Within PBE, AlN(10$\bar{1}$0) (film thickness 16.2 Å) is found to have a calculated minimum vertical band gap of 2.894 eV. Experiment gives bulk AlN (hexagonal, P63mc) a band gap of 5.9 eV (293 K).